Simulation summary

YSc2Al2N5 in Imm2 was studied in r2SCAN+rVV10+SOC, where its volume equals 10.9 Å³ per atom.
Within rigid-ion Morse (force field), O₄SiSn in Cmmm, orthorhombic is found to have a volume of 10.1 Å³ per atom.